DFT results

crystal  system  method  remark  adsorption energy before reaction (negative if bound) [eV]  reaction energy (from the separated reactants to the separated products) [eV]  reaction energy (from the separated reactants to the adsorbed products, before desorption) [eV]  desorption energy of the gaseous product [eV]
chlorine-terminated Si(001)-2×1 surface  reaction BH3(g) + Cl* → BH2* + HCl(g) (exchange with a surface group; the two bonds swap partners) at a surface Si atom, 2.36 nm² surface cell  HSE06-D3(BJ)//r2SCAN+rVV10 with a ωB97M-V cluster correction  not checked against measurements  -0.19  0.79  0.42  0.37